TiWS₃Te (P3m1) / HSE03 / largest local spin magnetic moment μ_spin 0.054 μB
chalcopyrite AlCuTe₂ / r2SCAN+D3(BJ)-ATM / volume per atom 27 Å³/atom
RuV₂Ti (F-43m), at 6 GPa / LAK / volume per atom 14 Å³/atom
Ni₃B (R-3c), on the lattice of Ni3C / HSE06 hybrid DFT / calculated band gap 0.0 eV [observed: unstrained Ni3B (Pnma): band gap 0 eV (a metal, no gap)]